First-principles data

At the r2SCAN+rVV10 level, BaMo3Te3 [No. 176] shows a density of 7.39 g/cm^3, a formation energy ΔEcp relative to the most competing phases of 52 meV/atom and an E_coh per atom of 4.69 eV/atom.
At the r2SCAN level, Ga2Si2O7 [P-1] shows a density of 4.22 g/cm^3, a formation energy ΔEcp relative to the most competing phases of 32 meV/atom and an E_coh per atom of 5.74 eV/atom.
According to r2SCAN, Mg7In4 [P-6m2] has a density of 4.06 g/cm^3, a formation energy ΔEcp relative to the most competing phases of 11 meV/atom, an E_coh per atom of 2.08 eV/atom and a DOS at EF of 0.26 per eV per atom.
According to r2SCAN, LaAuCd [No. 189] has a density of 9.84 g/cm^3, a formation energy ΔEcp relative to the most competing phases of -29 meV/atom, an E_coh per atom of 3.54 eV/atom and a DOS at EF of 0.81 per eV per atom.